Calculated properties

[DFT-HSE06] C3S2Ti6 (C2/m, monoclinic), +2% (100) biaxial strain, out-of-plane dimension fixed: calculated band gap = 0.00 eV
[DFT-PBEsol] CsCl-type uranium arsenide: net moment = 1.32 μB/atom